First-principles data

harmonic transition-state theory on rev-vdW-DF2 predicts that the step in which adsorbed CCHCH2CHCCHCH2CO and adsorbed O react to give adsorbed CCHCH2CHCCHCHCO and adsorbed OH on Pt(111) (remark: this method missed its lab check on barriers) has a log10 of the forward reaction rate per site in s⁻¹ at unit coverages and 200 °C of 1.5, a log10 of the forward reaction rate per site in s⁻¹ at unit coverages and 300 °C of 3.6, a log10 of the forward reaction rate per site in s⁻¹ at unit coverages and 400 °C of 5.0 and a log10 of the site-normalized backward rate constant in s⁻¹ at unit coverages, 300 °C of 1.9.
harmonic transition-state theory on optB88-vdW//rev-vdW-DF2 gives the Si2Cl6* → SiCl2SiCl3* + Cl* step on Si-terminated TaSi2(10-12) at a N(CH3)2 precoverage of 2.6 nm⁻² (cell cross-section 1.53 nm^2) (remark: the same calculation in rev-vdW-DF2 missed its lab check on clean surfaces' barriers; may be too fast, as any rise to the separated fragments isn't counted) a log10 of the forward rate constant in s⁻¹ at 200 °C of 1.1, a log10 of the forward rate constant in s⁻¹ at 300 °C of 3.2, a log10 of the forward rate constant in s⁻¹ at 400 °C of 4.6 and a decadic logarithm of the reactive sticking coefficient at 300 °C in the absence of blocking by the layer of -6.0.
harmonic transition-state theory on RPBE//rev-vdW-DF2 gives Co(CO)3(NO)* → Co(CO)2(NO)* + CO* on Si-terminated CoSi2(111) with 5.4 CH3 nm⁻² preadsorbed (cell cross-section 1.12 nm^2) (remark: the surface itself rearranges; may be too fast, as any rise to the separated fragments isn't counted; the reactant is unbound in this method, so this means little) a log10 of the forward rate constant in s⁻¹ at 200 °C of 2.9, a log10 of the forward rate constant in s⁻¹ at 300 °C of 4.5 and a log10 of the forward rate constant in s⁻¹ at 400 °C of 5.6.
harmonic transition-state theory on rev-vdW-DF2 gives the reaction AlH3(N(CH3)3)* → AlH2(N(CH3)3)* + H* on Al/Ir-terminated IrAl(110) precovered with 2.9 PF3 per nm² (1.02 nm² cell) (remark: this method missed its lab check on clean surfaces' barriers; a bond is so stretched that an adsorbate may be little more than its pieces; it may split as it lands; may be too fast, as any rise to the separated fragments isn't counted) a log10 of the forward rate constant in s⁻¹ at 200 °C of 11.1, a log10 of the forward rate constant in s⁻¹ at 300 °C of 11.4 and a log10 of the forward rate constant in s⁻¹ at 400 °C of 11.6.
harmonic transition-state theory on RPBE//rev-vdW-DF2 gives the decomposition of chemisorbed or physisorbed CHCHCHC to surface-bound CCHCHC and H on Al/Ru-terminated RuAl(110) a log10 of the forward rate constant in s⁻¹ at 200 °C of 11.1, a log10 of the forward rate constant in s⁻¹ at 300 °C of 11.4, a log10 of the forward rate constant in s⁻¹ at 400 °C of 11.7 and a log10 of the site-normalized backward rate constant in s⁻¹ at unit coverages, 300 °C of 7.7.
harmonic transition-state theory on r2SCAN+rVV10//rev-vdW-DF2 predicts that CH3CH2CH3(ads) → CH3CH2CH2(ads) + H(ads) on the Ir(100) surface (remark: the same calculation in rev-vdW-DF2 missed its lab check on barriers) has a log10 of the forward rate constant in s⁻¹ at 200 °C of 10.0, a log10 of the forward rate constant in s⁻¹ at 300 °C of 10.4, a log10 of the forward rate constant in s⁻¹ at 400 °C of 10.7, a log10 of the site-normalized backward rate constant in s⁻¹ at unit coverages, 300 °C of 5.8 and a log10 of the reaction probability per incident gas molecule at 300 °C of -0.2.
harmonic transition-state theory on r2SCAN+rVV10//rev-vdW-DF2 gives the reaction OH* → H* + O* on Si/Ti-terminated C54-TiSi2(131) (axes a < b < c) (remark: the same calculation in rev-vdW-DF2 missed its lab check on barriers; the surface itself rearranges) a log10 of the forward rate constant in s⁻¹ at 200 °C of 3.5, a log10 of the forward rate constant in s⁻¹ at 300 °C of 4.9, a log10 of the forward rate constant in s⁻¹ at 400 °C of 5.9 and a log10 of the site-normalized backward rate constant in s⁻¹ at unit coverages, 300 °C of -0.4.
harmonic transition-state theory on rev-vdW-DF2 gives the reaction MoCp2Cl2* → MoCp2Cl* + Cl* on Mo(110) precovered with 1.7 (Cp) per nm² (cell cross-section 1.75 nm^2) (remark: this method missed its lab check on clean surfaces' barriers; an adsorbed state may be short-lived; the path may rise further; only an estimate, as no saddle converged; may be too fast, as any rise to the separated fragments isn't counted; further bonds break past the saddle) a log10 of the forward rate constant in s⁻¹ at 200 °C of 9.1, a log10 of the forward rate constant in s⁻¹ at 300 °C of 9.8 and a log10 of the forward rate constant in s⁻¹ at 400 °C of 10.2.
harmonic transition-state theory on rev-vdW-DF2 gives the reaction Rh(CH2CHCH2)* + H* → Rh* + CH3CHCH2* on Rh(100) (remark: this method missed its lab check on barriers; the saddle is only one stage's, and another may be higher; DFT didn't follow the whole path) a log10 of the forward reaction rate per site in s⁻¹ at unit coverages and 200 °C of 5.4, a log10 of the forward reaction rate per site in s⁻¹ at unit coverages and 300 °C of 6.7, a log10 of the forward reaction rate per site in s⁻¹ at unit coverages and 400 °C of 7.7 and a log10 of the site-normalized backward rate constant in s⁻¹ at unit coverages, 300 °C of 10.3.
harmonic transition-state theory on RPBE//rev-vdW-DF2 predicts that the transfer of one hydrogen atom from SiH3CH3* to the surface, leaving SiH2CH3*, on CoSi(100) (Co/Si-terminated, 4.3 preadsorbed PF3/nm²) (cell cross-section 1.17 nm^2) has a log10 of the forward rate constant in s⁻¹ at 200 °C of 10.2, a log10 of the forward rate constant in s⁻¹ at 300 °C of 10.6, a log10 of the forward rate constant in s⁻¹ at 400 °C of 11.0, a log10 of the site-normalized backward rate constant in s⁻¹ at unit coverages, 300 °C of 12.4 and a decadic logarithm of the reactive sticking coefficient at 300 °C in the absence of blocking by the layer of -6.2.
harmonic transition-state theory on RPBE//rev-vdW-DF2 gives the reaction MoF6* → MoF5* + F* on Si-terminated Mo5Si3(110) (remark: the saddle is mainly another motion than the bond's breaking; further bonds break past the saddle) a log10 of the forward rate constant in s⁻¹ at 200 °C of 6.3, a log10 of the forward rate constant in s⁻¹ at 300 °C of 7.4, a log10 of the forward rate constant in s⁻¹ at 400 °C of 8.2, a log10 of the site-normalized backward rate constant in s⁻¹ at unit coverages, 300 °C of 1.4 and a log10 of the reaction probability per incident gas molecule at 300 °C of -1.4.
harmonic transition-state theory on RPBE//rev-vdW-DF2 gives the reaction Ni(tmeda)Cl2* → NiCl2* + tmeda* on Al/Ni-terminated NiAl(110) precovered with 21.9 Ni per nm² (1.64 nm² cell, tmeda: tetramethylethylenediamine) (remark: may include the slab's own magnetism; the program warned about an electronic state; an adsorbed state may be short-lived; the path may rise further; only an estimate, as no saddle converged; may be too fast, as any rise to the separated fragments isn't counted; may be bound too weakly, as this method favours another spin) a log10 of the forward rate constant in s⁻¹ at 200 °C of 13.0, a log10 of the forward rate constant in s⁻¹ at 300 °C of 13.1 and a log10 of the forward rate constant in s⁻¹ at 400 °C of 13.1.
harmonic transition-state theory on rev-vdW-DF2 predicts that dissociation of adsorbed Cu(CH3NC(CH3)NCH2) into Cu* and CH3NC(CH3)NCH2* on Cu(111) (remark: this method missed its lab check on barriers) has a log10 of the forward rate constant in s⁻¹ at 200 °C of 9.0, a log10 of the forward rate constant in s⁻¹ at 300 °C of 9.5, a log10 of the forward rate constant in s⁻¹ at 400 °C of 9.9 and a log10 of the site-normalized backward rate constant in s⁻¹ at unit coverages, 300 °C of 10.4.
harmonic transition-state theory on rev-vdW-DF2 gives the reaction HCHO* → HCO* + H* on Ru(0001) precovered with 5.9 C2H5 per nm² (1.02 nm² cell) (remark: this method missed its lab check on clean surfaces' barriers) a log10 of the forward rate constant in s⁻¹ at 200 °C of 12.6, a log10 of the forward rate constant in s⁻¹ at 300 °C of 12.8 and a log10 of the forward rate constant in s⁻¹ at 400 °C of 12.9.
harmonic transition-state theory on rev-vdW-DF2 gives the reaction Ti(N(CH3)2)2Cl2* → Ti(CH3NCH2)(N(CH3)2)Cl2* + H* on Al-terminated γ-TiAl(110) precovered with 7.3 Cl per nm² (1.37 nm² cell) (remark: this method missed its lab check on clean surfaces' barriers; the surface itself rearranges; the layer rearranges into a lower form than its reference; the layer has a lower arrangement that the search missed; the barrier may be too high, as the path starts above the reactants' lowest state; counts from the reactant's rearranged layer; the top may be too high, as its layer is in a higher form than the reactant's; the search may have missed a lower arrangement of the layer; may include a further rebuilding of the surface; the layer is metastable; the barrier may be too low, as DFT didn't follow the whole path; may be too fast, as any rise to the separated fragments isn't counted) a log10 of the forward rate constant in s⁻¹ at 200 °C of 0.5, a log10 of the forward rate constant in s⁻¹ at 300 °C of 2.0 and a log10 of the forward rate constant in s⁻¹ at 400 °C of 3.1.
harmonic transition-state theory on optB88-vdW//rev-vdW-DF2 gives the reaction Al(dmap)* → Al* + dmap* on Al-terminated Ni2Al3(10-11) (dmap: 1-dimethylamino-2-propoxide) (remark: the same calculation in rev-vdW-DF2 missed its lab check on barriers; DFT didn't follow the whole path) a log10 of the forward rate constant in s⁻¹ at 200 °C of 5.8, a log10 of the forward rate constant in s⁻¹ at 300 °C of 7.1, a log10 of the forward rate constant in s⁻¹ at 400 °C of 7.9 and a log10 of the site-normalized backward rate constant in s⁻¹ at unit coverages, 300 °C of 4.1.